crystal  symmetry  case  functional  mean lattice thermal conductivity in r2SCAN with dispersion forces at 300 K [W/(m K)]  lattice thermal conductivity in its worst direction at 300 K by the Boltzmann equation in r2SCAN [W/(m K)]  ratio of the best direction's lattice thermal conductivity to the worst's at 300 K by the Boltzmann equation in r2SCAN  mean width of the phonons, as a share of their frequency, at 300 K by the Boltzmann equation in r2SCAN [%]  share of the lattice thermal conductivity that is tunnelling between modes at 300 K by the Boltzmann equation in r2SCAN [%]
Be2SiTe4  I-4  temperature: 300  Boltzmann equation in r2SCAN+rVV10  11.5  10.08  1.21  0.56  0.38
MoAs2Te2  P3m1  temperature: 300  Boltzmann equation in r2SCAN+rVV10  15.7  0.44  52.76  0.50  0.00